- AgScF4 [P4/mmm]: DFT-r2SCAN formation energy per atom -3.18 eV atom⁻¹